Simulation summary

4H-SiC (P63mc), F on C's site next to a vacancy of Si, 4H polytype, charge 0, C1 but nearly Cs symmetry, atom: the defect's F, with 3 Si as neighbours by r²SCAN -> Einstein wavenumber ν̃_E in the stiffest direction with the remaining atoms held fixed 299 cm-1, second-highest vibrational wavenumber from the single-atom partial Hessian (all other atoms frozen) 233 cm-1, Einstein-oscillator wavenumber ν̃_E for one atom vibrating along its axis of smallest force constant in an otherwise rigid lattice 229 cm-1
2H-WSe2, Cl–Cl defect pair (Cl_Se–Cl_Se), 2H polytype, at the measured lattice, charge -1, C2v but nearly D3h symmetry, atom: the other of the defect's two Cl, with 3 W as neighbours by r²SCAN -> Einstein wavenumber ν̃_E in the stiffest direction with the remaining atoms held fixed 226 cm-1, second-highest vibrational wavenumber from the single-atom partial Hessian (all other atoms frozen) 205 cm-1, Einstein-oscillator wavenumber ν̃_E for one atom vibrating along its axis of smallest force constant in an otherwise rigid lattice 191 cm-1